At the PBE0-D3(BJ) level, the gas-phase reaction GaCl2(NH2) → GaCl(NH2) + Cl shows a R(Ga-Cl_LG) in the reactant, LG = leaving group of 2.115 Å, a total Wiberg-Mayer bond order to the dissociating ligand of 0.97, a relaxed force constant of the dissociating bond of 256 N/m, a Bader charge of the leaving ligand in the reactant of -0.58 e and a non-ZPE-corrected dissociation energy to fragments in their unrelaxed geometries of 428 kJ mol⁻¹.